Calculated properties

1. SiTeZr, sheet, +2% uniaxial strain along the shortest lattice vector: r²SCAN uniaxial stress, positive in tension 3.520 N/m